{"formula": "Rb2O", "sg": "R-3m, #166", "xc": "HSE06+D3", "magnetic moment per atom [μ_B/atom]": 0.00}
{"formula": "BeAl2SnAs4", "sg": "Pmn21", "xc": "r2SCAN+rVV10", "magnetic moment per atom [μ_B/atom]": 0.00}
{"formula": "Rb3W2O8", "sg": "C2/m, #12", "xc": "DFT-HSE06", "remark": "the magnetic order is undecided", "magnetic moment per atom [μ_B/atom]": 0.08}
{"formula": "HoIrSb", "sg": "P-62m, #189", "xc": "DFT-r2SCAN", "remark": "4f moments left out", "magnetic moment per atom [μ_B/atom]": 0.00}